First-principles data

DFT-PBEsol predicts that the (010) face of monoclinic barium platinum arsenide (Ba6PtAs2) [C2/m] (9.2 Å film) has a surface energy σ of 0.47 J m-2.
DFT-PBEsol predicts that the Te_P defect (site 2 of 2) in tetragonal potassium sodium magnesium phosphide (KNaMg2P2) [P4mm] (1 in 8) (remark: doubtful: the moment doesn't fit the electron count, so bands are partly filled on this k-mesh) has a total spin moment per cell of 0.777 Bohr magnetons and a largest single-site spin moment (m_max) of 0.017 Bohr magnetons.
DFT-PBEsol predicts that the (110) surface of NdN [Fm-3m] (8.8 Å film) has a work function of 1.95 eV.
DFT (LDA) predicts that the (010) monoclinic ordered MoP1.5As0.5 surface [Cm] (7.9 Å film) has a theoretical E_gap of 0.00 eV.
SOGGA predicts that hexagonal intermetallic MnAu2Al [P6_3/mmc] has a N(E) within ~0.4 eV of EF of 0.369 states/eV per atom, a spin polarisation near the Fermi level of -24.89 % and a largest single-site spin moment (m_max) of 4.004 Bohr magnetons.
HISS predicts that the (10-11) surface of Ba2Sr7 [P-3m1] (10.5 Å film) has a work function of 2.48 eV.
v2-sregTM predicts that orthorhombic intermetallic Ti2CoIr3 [Pmn2_1] has a N(E) within ~0.4 eV of EF of 0.741 states/eV per atom.
DFT-r2SCAN predicts that Ga3As2Sb [P-4m2] has a cell length a of 4.122 Å and a lattice constant c of 17.47 Å.
DFT-r2SCAN gives Cu substituting for Zn in Zn2Sn2PSb3 [C2] (1 in 8) an energy of substitution of 0.65 eV.
DFT-HSE06 gives the (001) tetragonal intermetallic CaMg4Ag2 surface [P4_2/mnm] (9.1 Å film) (remark: doubtful) a N(E) within ~0.2 eV of EF of 0.230 states/eV per atom.
r2SCAN+rVV10 gives the Rh_Zn defect in zinc gallate spinel (1 in 4) a total spin moment per cell of 3 Bohr magnetons and a largest single-site spin moment (m_max) of 2.000 Bohr magnetons.
DFT-HSE06 predicts that triclinic sodium manganese pyrophosphate [P-1] has a cell length a of 5.356 Å, a unit-cell edge length b of 6.629 Å and a lattice constant c of 9.458 Å.
MGGAC gives the (11-20) rhombohedral NaAcPo2 surface [R-3m] (9.6 Å film) a theoretical Eg^dir of 2.200 eV.
DFT-HSE06 predicts that tetragonal zirconium molybdenum tungsten germanide (Zr8MoWGe6) [I-42m] has a cell volume per atom of 18.3 Å^3/atom.
DFT-r2SCAN gives the (010) monoclinic intermetallic MnRh3Pt surface [P2_1/m] (7.6 Å film) (remark: not the ground state; doubtful) a net magnetization of 0.56 μ_B/atom.
DFT-r2SCAN gives the Pd_Cu defect in orthorhombic Cu2MnSiSe4 [Pmn2_1] (1 in 8) a total spin moment per cell of 19 Bohr magnetons and a largest single-site spin moment (m_max) of 4.410 Bohr magnetons.
DFT-r2SCAN gives the Sn_Al defect (next to 3 As and 1 Sb) in rhombohedral Ga2Al3As2Sb3 [R3m] (1 in 12) an energy of substitution of 1.30 eV.
DFT (LDA) predicts that Sb substituting for Pd in TiPd2 [I4/mmm] (1 in 18) (remark: doubtful: it includes the strain energy of another functional's geometry) has an energy of substitution of -0.45 eV.
WC predicts that the (100) face of orthorhombic barium indium germanide (Ba3In2Ge2) [Immm] (8.9 Å film) has a work function of 2.44 eV.
PBEsol+DMFT predicts that the neutral Li_i defect in monoclinic Zr2VS4Te2 [Cm] (27-atom cell) has a largest long-lived d-shell local moment in the paramagnetic state of 1.791 Bohr magnetons and a largest instantaneous d-electron local moment of 2.332 Bohr magnetons.
DFT-HSE06 gives the neutral V_Sr defect (next to 4 Au and 8 Zn) in orthorhombic intermetallic Sr2AuZn3 [Fmmm] (36-atom cell) a N(E) within ~0.4 eV of EF of 0.534 states/eV per atom.
vdW-DF-C09 predicts that rhombohedral tin bismuth phosphide (Sn4Bi2P) [R-3m] has a N(E) within ~0.4 eV of EF of 0.424 states/eV per atom.
MACE-MPA-0 (machine-learned potential) gives the neutral V_Ga defect in tetragonal barium gallium oxide (Ba3GaO5) [I4/mcm] (36-atom cell, from the pure elements) an energy of formation of 4.84 eV.
DFT-r2SCAN predicts that the (010) surface of Be2HgZnS4 [Cm] (9.2 Å film) has a theoretical E_gap of 2.51 eV.
DFT-HSE06 predicts that monoclinic iron bismuth tin oxide (FeBi2SnO6) [P2_1/c] has a largest single-site spin moment (m_max) of 3.585 Bohr magnetons.
DFT-PBEsol predicts that triclinic MgZn3Cd6S2Te8 [P1] (remark: doubtful: it relaxed to a cell whose proportions differ from the given one's by over 8%) has a cell volume per atom of 29.9 Å^3/atom.
DFT-r2SCAN gives the Lu_Y defect in cubic intermetallic CaYIr4 [F-43m] (1 in 4) a N(E) within ~0.4 eV of EF of 0.735 states/eV per atom.
DFT-r2SCAN predicts that the (001) monoclinic intermetallic NbV2Ga2 surface [C2/m] (9.7 Å film) has a theoretical E_gap of 0.00 eV.
DFT-r2SCAN predicts that the neutral Cu_Pd defect (13-fold site) in hexagonal palladium copper germanide (Pd6Cu2Ge) [P-62m] (27-atom cell) has a N(E) within ~0.4 eV of EF of 0.475 states/eV per atom.
r2SCAN+SOC gives the (10-10) face of trigonal strontium lanthanum telluride (Sr2LaTe3) [P-3m1] (11.9 Å film) a N(E) within ~0.2 eV of EF of 0.522 states/eV per atom.
PET-OMat-S (machine-learned potential) predicts that the (110) tetragonal intermetallic Ru2RhAl3 surface [P4/mmm] (8.4 Å film) has a surface energy σ of 2.06 J m-2.
rMS-RPBEl gives La6As2P3S [C2/m] a N(E) within ~0.4 eV of EF of 0.222 states/eV per atom.